formula; space group; system; method; wave-like tunneling fraction of κ_L at room temperature from the Boltzmann transport equation with a machine learning potential [%]; 4ph share of the total scattering rate of heat-carrying phonons at room temperature (phonon BTE with an ML potential) [%]; Λ at κ_cum/κ_L = 0.5 (MLP-based phonon BTE, 300 K) [nm]
KRh₂SbO₆; R3̄, No. 148; temperature: 300; Boltzmann equation in PET-MAD, on a structure that the potential relaxed and DFT didn't; 3; 8; 20.7